optB88-vdW//rev-vdW-DF2 predicts that HCO* dissociating to CO* + H* on Al/Cu-terminated θ-CuAl2(101) (remark: not checked against measurements; the surface itself rearranges) has a reaction energy with each species adsorbed separately of 0.37 eV. r2SCAN on HSE06 geometries predicts that O-site N complexed with Hf-site W (N_O–W_Hf) in ordered Hf0.5Zr0.5O2 (No. 7) (polar orthorhombic phase, Hf and Zr in alternate (001) planes, charge 0, spin 1/2, on the O site with 2 Hf and 1 Zr at a mean 2.11 Å, about C1 symmetry, nucleus: Hf with 7 O at 2.02 to 2.31 Å, 3.77 Å from the atom with the most spin) has a ∫(ρ↑ − ρ↓) dV over the atom's Voronoi cell of 0.004 electrons. PBEsol ΔSCF on r2SCAN+rVV10 geometries gives a Ti atom (in C6H15O3Ti; bonded to 3 O, and to 2 O of the surface) of the adsorbed product of the step O-Ti(OiPr)3* + H2O → O-Ti(OH)(OiPr)2* + iPrOH (earlier: Ti(OiPr)4 binds at O-H and loses OiPr as iPrOH) on monoclinic HfO2(-111) hydroxylated to 2.3 bridged and 2.3 terminal OH groups/nm² (adsorbate coverage of 0.76 per nm²) (remark: not checked against measurements; the product may have lower forms; less sure for a transition metal in a compound) a core-level Ti 2p3/2 binding-energy shift (relative to Ti bonded to 4 O in gaseous Ti(OiPr)4) of 0.18 eV. DFT-HSE06 predicts that Ti on Si's site next to interstitial H in 4H-SiC (P63mc) (4H polytype, charge 0, spin 1/2, on the quasi-cubic site of Si, about Cs symmetry, nucleus: Si with 4 C at 1.83 to 1.90 Å, 3.16 Å from the atom with the most spin, mean of 2 alike) (remark: this charge is never the stable one; the isotropic part lacks core polarization) has a ²⁹Si HFC A_xx (principal value of smallest magnitude) of -8.99 MHz, an intermediate-magnitude principal value of the ²⁹Si hyperfine tensor of -9.57 MHz and a largest-magnitude principal component of A(²⁹Si) of -11.7 MHz. DFT-HSE06 gives O interstitial (O_i) near the interface, o-HfO2(100) on a-SiO2 (z = 1.2 Å into a-SiO2 (z = 0 at interface 1), nearest bonded atoms 2 O at q = +2, 1 Hf and 1 Si at q = -2) (remark: one site in one model; includes a wider rearrangement of the stack; the defect moves or rebonds away from this site; its depth differs with its charge; this method missed its lab check) a defect charge transition energy (+2/+1) above the valence band edge of orthorhombic HfO2 of 0.77 eV, an adiabatic (+2/+1) trap level below the orthorhombic HfO2 conduction band of 5.26 eV, an E(+2/+1) − E_V, with E_V of amorphous SiO2 of 1.31 eV, a conduction band minimum of amorphous SiO2 minus the (+2/+1) charge transition level of 6.16 eV, a defect charge transition energy (+1/0) above the valence band edge of orthorhombic HfO2 of 1.79 eV and an adiabatic (+1/0) trap level below the orthorhombic HfO2 conduction band of 4.25 eV. DFT-r2SCAN predicts that an O atom (bonded to 3 In; 3.17 Å from the defect) at two interstitial H from a split H2 (charge 0; as one H on metal and a hydroxyl; the metals nearest to either H are Zn at 1.6 Å, Zn at 1.7 Å, In at 2.6 Å, Zn at 2.6 Å and In at 2.6 Å) in amorphous In-Zn oxide (In:Zn = 2:1) (remark: such values missed their lab check; a learned potential made the glass) has a ¹⁷O quadrupole coupling constant (C_Q) of 2.63 MHz and an electric field gradient asymmetry parameter of 0.54. r2SCAN+rVV10 predicts that a polar Pca2_1 Hf0.5Zr0.5O2(001) slab between the (110) faces of two tungsten electrodes shorted together (8-cation-layer film, cation-ordered, strained bcc W electrodes matching the film, abrupt single domain, cubic fluorite taken as zero polarization, Ru in place of W in the top electrode's first plane, the top interface at the head of P) (remark: not checked against measurements; an electrode reconstructed) has an electric field in the film perpendicular to the interfaces (positive in the polarisation direction) of 4.9 MV/cm. ωB97M-V/SMD//B3LYP-D4 predicts that the third transition state in the aqueous cleavage of the Ge-Ge bond of Ge(GeH3)2(OH)-GeH3 (a cluster model of germanium) by NH2O⁻ (3 further explicit waters, etchant at 1 mol/L, associative path; at this point: H transfer) has an IAO atomic charge at the Ge centre of 0.89 e and a leaving Ge atom charge (IAO) of -0.06 e. DD-PBE0 on HSE06 geometries gives Al-site Y complexed with interstitial O (Y_Al–O_i) in alpha-aluminium oxide (No. 167) (charge +1, spin 1/2, about C1 symmetry, nucleus: O with 1 O at 1.32 Å, 2 Al at 1.90 to 2.09 Å and 1 Y at 2.44 Å, 1.32 Å from the atom with the most spin) an a_iso(¹⁷O) of -29.2 MHz, an electron–nuclear dipolar coupling constant T for ¹⁷O (A∥ = A_iso + 2T) of -55.6 MHz, a ¹⁷O NQCC of -15.0 MHz and a ∫(ρ↑ − ρ↓) dV over the atom's Voronoi cell of 0.283 electrons. DFT-r2SCAN gives Ti-site Co (Co_Ti) in anatase titania (No. 141) (total magnetic moment 1 μB for q = 0 and 2 μB for q = -1, metastable configuration at q = -1) (remark: the same atoms are lower as another defect; a lower electronic state was found; the host also self-traps holes; such barriers missed their lab check, and real ones can be far lower) a classical barrier for hole capture at charge state -1 (configuration-coordinate diagram) of 0.12 eV and a hole capture barrier from Marcus theory (initial charge state -1) of 0.10 eV. DFT (LDA) gives Ce-doped polar orthorhombic HfO2 (Pca2₁) with Ce on 12.5% of cation sites (ε = -2% (biaxial), (001) film, Hf28Ce4O64 SQS supercell, uniform P reversal, spacer and polar layers trading places) (remark: not checked against measurements) a polarization switching barrier of 45.7 meV per formula unit, a ΔE between final and initial polarization states, E_final − E_initial, with dopants kept on their original sites of 8.3 meV per formula unit and a switched charge density along c divided by two (P_s) of 54.6 μC/cm2. transition-state theory on r2SCAN+rVV10 predicts that the reaction O-H* + O-NbF4* → (O)2NbF3* + HF (later ligand exchange; following O-H* + NbF5 → O-NbF4* + HF; the grafted Nb is bonded to one O and one OH of the surface) on amorphous SiO2 with 4.1 OH per nm² (1.45 nm² cell) (remark: this method missed its lab check on barriers; a lower path may exist; one patch of a glass that a learned potential made; the products lie above the transition state; the saddle may be that of another motion) has a log₁₀ of the first-order rate constant for barrier crossing at 100 °C, in s⁻¹ of -1.8, a log₁₀ of the first-order rate constant for barrier crossing at 200 °C, in s⁻¹ of 1.5, a log₁₀ of the first-order rate constant for barrier crossing at 300 °C, in s⁻¹ of 3.7 and a log₁₀ of the first-order rate constant for barrier crossing at 400 °C, in s⁻¹ of 5.2. DD-PBE0 predicts that diffusion of the pair of substitutional As and a vacancy on Si sites along the Σ19 (331)[1-10] symmetric tilt grain boundary in diamond-cubic Si (charge state q = 0) (remark: not checked against measurements; its electronic state is unsure) has a change in defect formation energy on segregation from bulk Si (negative values favour segregation) of -0.98 eV. HSE06 on r2SCAN geometries predicts that an O atom (bonded to 2 In and 2 Ga; 2.97 Å from the defect) at an O vacancy (charge +2; the missing O was bonded to 1 In, 2 Ga and 1 Zn; nearest metals In at 2.4 Å, Ga at 2.5 Å, Zn at 2.7 Å, Ga at 2.8 Å and Zn at 3.2 Å) in amorphous In-Ga-Zn oxide (In:Ga:Zn = 1:4:1) (remark: such values missed their lab check; a learned potential made the glass; includes a lasting rearrangement of the glass) has a ¹⁷O quadrupole coupling constant (C_Q) of 1.38 MHz. RPBE on rescaled r2SCAN geometries predicts that a free-standing 0.8 nm thick (110) film of titanium disilicide (No. 63) (14-layer slab, Si-terminated on both sides, outermost Si–Si interlayer spacing 0.40 Å before relaxation, transport along [1-10] at 300 K) (remark: not checked against measurements) has a ballistic conductance per unit width for a Fermi level shift of -0.2 eV of 3.07 G₀/nm, a ballistic conductance per unit width for a Fermi level shift of -0.1 eV of 3.40 G₀/nm, a ballistic conductance per unit width for a Fermi level shift of +0.1 eV of 3.06 G₀/nm and a ballistic conductance per unit width for a Fermi level shift of +0.2 eV of 2.33 G₀/nm. rev-vdW-DF2 gives SiH3Cl* on TaSi2(10-12) (Si-terminated) with 6.5 I per nm² pre-adsorbed (1.53 nm² of surface per periodic cell) (remark: the surface itself rearranges; an adsorbed state may be short-lived) a d_Si–H of the adsorbed species of 1.49 Å and a d_Si–Cl of the adsorbed species of 2.08 Å. rev-vdW-DF2 gives Si2H6 adsorbed on Mo(110) already carrying 7.1 F adatoms per square nanometre (1.12 nm² of surface per periodic cell) (remark: the layer rearranges into a higher form than its reference, and a lower one may exist; an adsorbate has partly split; an adsorbed state may be short-lived; it may split as it lands) a q_ads (Bader) of -0.81 e and a change in work function due to adsorption of -0.42 eV. r2SCAN on HSE06 geometries predicts that Zr-site Ti complexed with an O vacancy (Ti_Zr–V_O) in monoclinic zirconium oxide (charge +1, spin 1/2, on the O site with 3 Zr at a mean 2.09 Å, about C1 symmetry, nucleus: O with 1 Ti at 2.09 Å and 3 Zr at 2.16 to 2.30 Å, 2.09 Å from the atom with the most spin) has a ¹⁷O NQCC of 1.21 MHz and a ∫(ρ↑ − ρ↓) dV over the atom's Voronoi cell of 0.007 electrons. RPBE on rescaled r2SCAN geometries gives a free-standing 1.25 nm thick (110) film of PtAl2 (Fm-3m) (6 atomic layers, 300 K, current along [1-10]) (remark: not checked against measurements) a ballistic conductance per unit width for a Fermi level shift of -0.2 eV of 10.1 G₀/nm, a ballistic conductance per unit width for a Fermi level shift of -0.1 eV of 9.87 G₀/nm, a ballistic conductance per unit width for a Fermi level shift of +0.1 eV of 10.2 G₀/nm and a ballistic conductance per unit width for a Fermi level shift of +0.2 eV of 10.4 G₀/nm. r2SCAN on HSE06 geometries gives Al-site Mg complexed with Al-site Mg (Mg_Al–Mg_Al) in aluminum nitride (charge +1, spin 3/2, about C1 symmetry, nucleus: N with 3 Al at 1.86 to 1.89 Å and 1 Mg at 2.01 Å, 3.18 Å from the atom with the most spin) an e²Qq/h (¹⁴N) of 1.31 MHz and a ∫(ρ↑ − ρ↓) dV over the atom's Voronoi cell of 0.217 electrons. PBEsol ΔSCF on r2SCAN geometries gives N-site F complexed with Ga-site Sc (F_N–Sc_Ga) in gallium(III) nitride (charge +2, atom: F with 1 Sc at 2.09 Å and 3 Ga at 2.19 to 2.31 Å, part of the defect) (remark: such values missed their lab check, which had only other elements) a ΔE_B(F 1s) relative to F_N (q = +2) of 0.47 eV. ωB97M-V/C-PCM//B3LYP-D4 gives the oxidation of the Ga–Sb bond in the GaSb cluster model Ga(OH)2(H2O)-SbH2 by Br2 in aqueous solution (with 3 extra water molecules treated explicitly, 1 mol L⁻¹ etchant, oxidation via a multistep mechanism) (remark: this method missed its lab check; includes the metal's uptake of water; the metal may hold too few waters) a G_rel(INT1), separated-reactant reference, intact bond and no new group other than water on the metal after the oxidant splits, 25 °C of -150.7 kJ mol⁻¹, a ΔG_INT2 vs. infinitely separated reactants, intact bond and no new non-aqua ligand at the metal after oxidant scission, 25 °C of -190.5 kJ mol⁻¹ and a relative Gibbs energy of the post-reaction complex (25 °C, separated reactants as zero) of -268.9 kJ mol⁻¹. rev-vdW-DF2 gives the H2 adsorbate on the CoAl(110) slab with mixed Al–Co termination and a pre-existing H adlayer of 6.6 atoms/nm² (0.91 nm² of surface per periodic cell) (remark: a stray imaginary mode, so a lower structure may lie near; an adsorbed state may be short-lived; only a state on top of the layer, and a chemisorbed one may have been missed) a d_H–H of the adsorbed species of 0.75 Å. DFT-HSE06 gives an interstitial O2 molecule in amorphous In-Ga oxide (In:Ga = 3:1) (at a site beside a void where it rests at charge 0 as a triplet O2 molecule, with O bonded to no metal, and O bonded to no metal) (remark: a learned potential made the glass; not checked against measurements, and a related check on crystals missed; one site in one model) a (-2/0) level's depth below the conduction band minimum of 0.30 eV, a (-1/0) level's depth below the conduction band minimum of 0.41 eV and a (-2/-1) level's depth below the conduction band minimum of 0.18 eV.